DFT results

We ran the RPA on a second structure type (on r2SCAN's orbitals) on ZrNiGe half-Heusler (type: ZrBeSi) and found that its relative energy of the ZrBeSi-type phase in the random-phase approximation is 113 meV atom⁻¹.